LAK with a full core hole on r2SCAN geometries run on amorphous In-Ga oxide (In:Ga = 1:2), O atom (neighbours Ga at 1.88 Å (which has 4 O), Ga at 1.90 Å (4 O), Ga at 1.91 Å (4 O); 2.08 Å from the defect) at an O vacancy (charge +2; the missing O was bonded to 3 Ga; nearest metals Ga at 2.0 Å, Ga at 2.1 Å, Ga at 2.2 Å, In at 3.2 Å and Ga at 3.7 Å), 1 eV broadening, energy scale calibrated to ZnO's measured peak (remark: not checked against measurements; a learned potential made the glass; includes a lasting rearrangement of the glass) finished: O K-edge XANES peak height (absolute cross section, peak 1 of 3) = 1.16 Mb, maximum cross-section σ_max of O K-edge absorption peak 2 of 3 = 1.06 Mb, absolute height of the 3rd of 3 oxygen K-edge absorption peaks = 0.43 Mb
r2SCAN with a full core hole run on low-density a-InGaZnO4 (ρ = 5.53 g/cm³), O atom (neighbours Zn at 1.98 Å (which has 4 O), Zn at 2.00 Å (4 O), In at 2.16 Å (5 O), In at 2.20 Å (6 O)), pristine structure from quench run 7, 1 eV line broadening, absolute energy scale set by the measured peak of ZnO (remark: not checked against measurements; a learned potential made the glass) finished: O K-edge XANES peak height (absolute cross section, peak 1 of 2) = 1.12 Mb, maximum cross-section σ_max of O K-edge absorption peak 2 of 2 = 1.15 Mb
r2SCAN with half a core hole run on amorphous In-Ga-Zn oxide (In:Ga:Zn = 3:2:1), O atom (of a hydroxyl; neighbours In at 2.07 Å (which has 5 O), In at 2.14 Å (6 O); H at 0.976 Å; 0.98 Å from the defect) at interstitial H (charge +1; as a hydroxyl; nearest metals In at 2.6 Å, Ga at 2.6 Å, In at 2.8 Å, In at 3.1 Å and In at 3.1 Å), 1 eV broadening, energy scale calibrated to ZnO's measured peak (remark: not checked against measurements; a learned potential made the glass; includes a lasting rearrangement of the glass) finished: O K-edge XANES peak height (absolute cross section, peak 1 of 2) = 0.59 Mb, maximum cross-section σ_max of O K-edge absorption peak 2 of 2 = 1.48 Mb